Simulation summary

compound	space group	functional	remark	highest optical phonon frequency at Γ [1/cm]
C<sub>3</sub>Hf<sub>3</sub>N<sub>2</sub>Nb<sub>2</sub>	I4/mmm	SevenNet-0 (machine-learned potential)	without LO-TO splitting	572